Computed values

Compound & Symmetry & System & Theory & Remark & Result \\
\hline
Nd-doped tetragonal (P42/nmc) ZrO2 with Nd on 6.25% of cation sites and compensating vacancies on 1.56% of O sites & - & polar-phase (111) in-plane lattice, ε∥ = -2%, this phase in its lowest-energy epitaxial orientation, single quasirandom Zr30Nd2O63 supercell & r2SCAN+rVV10 & the tetragonal cell is distorted, and is tetragonal only on average & mean Born effective charge of Nd 4.15 e; mean Born effective charge of Zr 5.42 e; mean Born effective charge of O -2.71 e \\
a-In-Ga-O (cation ratio In:Ga = 2:1) & - & O atom (bonded to 4 In; 3.87 Å from the defect) at interstitial H (charge -1; as a hydroxyl; nearest metals In at 2.8 Å, In at 2.8 Å, In at 3.0 Å, In at 3.0 Å and In at 3.2 Å) & DFT-r2SCAN & such values missed their lab check; a learned potential made the glass; metals trap two of the electrons, and in HSE06 such forms are almost never as stable as charge +1; includes a lasting rearrangement of the glass & quadrupole coupling C_Q of ¹⁷O 1.49 MHz; field-gradient asymmetry η 0.83 \\
GaInO4Zn & P2/m, No. 10 & W-on-In substitution, Ga and Zn ordered in rows, charge +1, spin 1, on the In site with 6 O at a mean 2.19 Å, about C2h symmetry, nucleus: Ga with 5 O at 1.86 to 2.16 Å, 3.61 Å from the atom with the most spin, mean of 2 alike & DFT-HSE06 & sensitive to the k-mesh; rough, as it's sensitive to the k-mesh; the isotropic part lacks core polarization & isotropic ⁶⁹Ga hyperfine coupling a 15.1 MHz; axial ⁶⁹Ga hyperfine coupling b (A∥ = a + 2b) 0.73 MHz \\
the gas-phase ion-pair formation e⁻ + SiH(NMe2)3 → SiH(NMe2)2⁻ + NMe2⁺ (rearranged) + e⁻ & - & - & B2GP-PLYP-D3(BJ)//ωB97X-D3(BJ) & not checked against measurements & thermochemical threshold energy at 0 K 8.92 eV \\
TiF4* → TiF3* + F* on Si/Ti-terminated Ti5Si3(0001) & - & - & optB88-vdW//rev-vdW-DF2 & the same calculation in rev-vdW-DF2 missed its lab check; the saddle has no imaginary mode on a rigid slab; the program warned about an electronic state & energy of the transition state relative to the gas-phase reactant -2.52 eV \\
NbSi2 & P6222 & Pt migration by the interstitial mechanism & DFT-r2SCAN & - & magnetic moment of Pt (at the transition state) 0 μB; relaxation volume (at the transition state) 22.3 Å³; shortest Pt-Si distance (at the transition state) 2.23 Å; shortest Pt-Nb distance (at the transition state) 2.62 Å \\
second transition state in the aqueous oxidation of the Si-Si bond of Si(OH)3-Si(SiH3)(GeH3)2 (a cluster model of SiGe) by H2O2 & - & 3 further explicit waters, etchant at 1 mol/L, multistep oxidation; at this point: Si-O forms, Si-Si breaks, O-O breaks and 2 H transfers & ωB97M-V/SMD//B3LYP-D4 & - & Si-Si Wiberg bond order (bond to the leaving group) 0.62; intrinsic atomic orbital charge on the central Si 1.65 e; intrinsic atomic orbital charge on the leaving Si -0.12 e \\
hydroxylated monoclinic HfO2(-111), with 2.3 terminal OH and 2.3 bridging OH per nm² & - & reaction O-H* + O-SiCl3* → (O)2SiCl2* + HCl (later ligand exchange; following O-H* + SiCl4 → O-SiCl3* + HCl; the grafted Si is bonded to two O of the surface), 1.31 nm² cell & r2SCAN+rVV10 & - & highest occupied level of the slab (before the step, relative to vacuum) -7.53 eV; lowest unoccupied level of the slab (before the step, relative to vacuum) -2.98 eV \\
interstitial H in amorphous Ga-Sn-Zn oxide (Ga:Sn:Zn = 1:2:4) & - & mean over sites & DD-PBE0 & a learned potential made the glass; leaves out levels buried in the valence band, so may be too shallow & filled Kohn-Sham level of H relative to the conduction band minimum (charge -1) -2.96 eV \\
isolated Pt adatom at the B-type step (triangular microfacet) on Hf(0001) & - & - & transition-state theory on RPBE with PBEsol's prefactor & the same calculation in r2SCAN+rVV10 missed its lab check on barriers; the prefactor is assumed, and may be tenfold off & rate per path of descending the step by exchange (25 °C) 0.0080 s⁻¹; rate per path of descending the step by exchange (100 °C) 6.3 s⁻¹; rate per path of descending the step by exchange (250 °C) 12000 s⁻¹; rate per path of descending the step by exchange (400 °C) 840000 s⁻¹ \\
monoclinic O2Zr & - & N in an interstitial position, spin magnetic moments of 0 and 1 μB in charge states +3 and +2, respectively & DFT-HSE06 & - & mass-weighted displacement ΔQ between the charge states (+3/+2) 2.08 amu^½ Å; largest displacement of an atom between the charge states (+3/+2) 0.14 Å \\
gas-phase ligand exchange between ScH2Br and BH3 to form ScH3 and BH2Br & - & - & collision-limit rate theory on PW6B95-D3(BJ)//ωB97X-D3(BJ) & not checked against measurements; no saddle was found, and the real rate may be far lower; the pair may be trapped as a complex & log10 of an upper bound on the rate constant in cm³ molecule⁻¹ s⁻¹ (100 °C, high-pressure limit) -29.4; log10 of an upper bound on the rate constant in cm³ molecule⁻¹ s⁻¹ (200 °C, high-pressure limit) -25.2; log10 of an upper bound on the rate constant in cm³ molecule⁻¹ s⁻¹ (300 °C, high-pressure limit) -22.4; log10 of an upper bound on the rate constant in cm³ molecule⁻¹ s⁻¹ (400 °C, high-pressure limit) -20.4 \\
a single Pd adatom on Si(100)-(2×1), with one Cl on each dimer atom & - & - & r2SCAN+rVV10 & - & distance to the nearest Si atom (at the easiest hop's saddle) 2.36 Å; height above the clean surface's outermost atom (at the easiest hop's saddle) -2.04 Å; Bader charge (at the easiest hop's saddle) -0.31 e; magnitude of its Hirshfeld spin moment (at the easiest hop's saddle) 0.00 μB \\
a-In-Zn-O (cation ratio In:Zn = 1:3) & - & In atom (with a share of the trapped electrons; neighbours O at 2.13, 2.16 and 2.18 Å; nearest metal Zn at 2.53 Å; 2.2 Å from the defect) at an O vacancy holding one H (charge -1; as H on metal; the missing O was bonded to 2 In and 2 Zn; nearest metals Zn at 2.1 Å, In at 2.2 Å, In at 2.3 Å, Zn at 2.8 Å and Zn at 3.0 Å) & DFT-r2SCAN & not checked against measurements; a learned potential made the glass; it may ionize in a larger cell; metals trap two of the electrons, and in HSE06 such forms are almost never as stable as charge +1; without the cell's charged background, about 0.2 eV higher per unit of positive charge; with the core hole its sign may differ & initial-state In 1s binding-energy shift (relative to its element's mean in the defect-free film) 0.03 eV; initial-state In 1s binding-energy shift (relative to the same atom without the defect) -0.07 eV \\
diffusion of the interstitial O along the coincidence interface of Al3Sc(111) with Ti(0001) & - & heterointerface cell of 1:4 surface cells at 0°, Ti lattice strained to fit by -1.6% and -1.6% & RPBE & the same calculation in r2SCAN missed its lab check; an idealized interface; the defect probably lies lower away from the interface & migration barrier (along [10-1]) 1.02 eV; migration barrier (along [-12-1]) 1.02 eV; migration barrier in the easiest direction minus the bulk's 0.50 eV; migration barrier in the easiest direction minus the bulk's, plus the segregation energy -0.92 eV \\
AlN & - & pair made of a C-on-N substitution and a Ge-on-Al substitution, charge +1, spin 1/2, about Cs symmetry, nucleus: N with 4 Al at 1.86 to 1.91 Å, 3.15 Å from the atom with the most spin, mean of 2 alike & r2SCAN on HSE06 geometries & - & net spin on the atom (in its Voronoi cell) 0.029 electrons \\
polar o-HfO2 co-doped on the cation sublattice with Y (12.5%) and Mo (6.25%) & - & 0 GPa, Hf26Y4Mo2O64 quasirandom supercell, single configuration & DFT-HSE06 & not checked against measurements & lattice constant a 5.300 Å; lattice constant b 5.070 Å; lattice constant c 5.093 Å \\
transition state of the gas-phase reaction MoH2Cp2 + Si(OCH3)(OSiH3)3 → MoH2(CH3O)Cp + Si(OSiH3)3(cyclo[CHCHCHCHCH]) & - & singlet path; second reactant: a molecular model of a methoxy group; surface modeled: silica & ωB97X-D3(BJ) & - & Si-C distance (forming bond) 2.23 Å; Si-C Mayer bond order (forming bond) 0.48 \\
(101)-oriented alpha-cristobalite SiO2 with a silanol number of 4.9 OH/nm2 (all single silanols) & - & reaction O-Si(SiCl3)Cl2* + H2O2 → O-Si(SiCl3)Cl(OOH)* + HCl (co-reactant's ligand exchange; following O-H* + Si2Cl6 → O-Si(SiCl3)Cl2* + HCl; the grafted Si is bonded to one O of the surface; SiCl3 = trichlorosilyl), 1.63 nm² surface cell & transition-state theory on HSE06-D3(BJ)//r2SCAN+rVV10 with a CCSD(T) cluster correction & r2SCAN+rVV10 missed its lab check on barriers & log10 of the rate constant of crossing the barrier in s⁻¹ (from the adsorbed state, 300 °C) 3.2; log10 of the rate constant of crossing the barrier in s⁻¹ (from the adsorbed state, 400 °C) 4.5 \\
Ni bulk & Fm-3m & etch reaction Ni(s) + 4 PF3(g) → Ni(PF3)4(g) & r2SCAN+rVV10 & - & overall reaction energy per atom removed -2.67 eV \\
BH3(a) → BH2(a) + H(a) on the Ru(0001) surface with a preadsorbed oxygen density of 11.8 atoms/nm² & - & 1.02 nm² surface supercell & rev-vdW-DF2 & this method missed its lab check on clean surfaces' barriers; any barrier to entering the layer is left out & energy of the transition state relative to the gas-phase reactant -1.31 eV \\
A-La2O3 & - & Cu-on-La substitution, q = +2, S = 1, approximate C1 symmetry & PBEsol on HSE06 geometries & a lower, rearranged state exists & net spin on all the Cu atoms 0.02 electrons; net spin on all the La atoms -0.01 electrons; net spin on all the O atoms 1.99 electrons \\
InF3(01-12) & - & reaction In(SCH3)* + 2 F* → In vacancy + InF2(SCH3)(g) at a top In atom (originally bonded to 6 F), surface unit cell of 1.17 nm² & r2SCAN+rVV10 & not checked against measurements & desorption energy of the etch product 4.88 eV \\
an O vacancy near the interface of amorphous Al2O3 on bixbyite In2O3(001) & - & 2.5 Å into the bixbyite In2O3 from interface 2, at a site bonded to 4 In & DFT-HSE06 & one site in one model; this method missed its lab check & isotropic In-115 hyperfine coupling of the atom with the most spin (charge state +1) 1052.7 MHz \\